Simulation summary

Compound  Space group  System  Functional  Remark  Result
VHf2S4Se2  No. 12  2D slab, 1 monolayer  HSE06+D3(BJ)  doubtful: it includes the strain energy of another functional's geometry  enthalpy of formation -1.34 eV/atom
TiTa2Fe3  P4/mmm  Ru substituting for Fe (14-fold site), 1 in 12  r2SCAN  doubtful  ΔE_sub -1.01 eV
CaNi4Sn6  I-42m  (001) surface, 9.4 Å film  HSE06  -  theoretical band-gap energy 0.00 eV
orthorhombic ruthenium diboride  -  calcium substitutional on ruthenium, 1-in-8 replacement  PET-OMAD-S (machine-learned potential)  -  ΔE_sub 4.35 eV
TiHfSi  No. 189  (10-10) face, 12.0 Å thick  HSE06  -  workfunction 3.78 eV
ordered SrAg2Te1.5S0.5  No. 38  -  r2SCAN  doubtful  hole effective mass mh* harmonically averaged over directions 0.709 m_0
InWO4  No. 88  -  AM05  -  electronic density of states near the Fermi level (within about 0.4 eV) 0.387 states/eV per atom
Mo2WSi6  No. 69  (001) face, 6.8 Å thick  r2SCAN  -  workfunction 4.20 eV